{"compound": "ZnVSc2", "space_group": "P4/mmm, No. 123", "method": "HISS", "remark": "not the ground state; doubtful", "density of states within about 0.2 eV of the Fermi energy [states/eV per atom]": 0.507, "average band velocity magnitude at E_F [10⁵ m/s]": 4.023}